First-principles data

Compound, Method, Remark, Harmonic free energy of adsorption at 10 Pa (200 °C) [eV], Harmonic free energy of adsorption at 10 Pa (300 °C) [eV], Harmonic free energy of adsorption at 10 Pa (400 °C) [eV]
SiCl4 adsorbed on Ni/Si-terminated NiSi(111), optB88-vdW//rev-vdW-DF2, the same calculation in rev-vdW-DF2 missed its lab check on binding energies, 0.66, 0.89, 1.11